Simulation summary

cubic manganese telluride (Mn3Te4) (P-43m, no. 215) by DFT (r2SCAN) => formation energy -0.37 eV per atom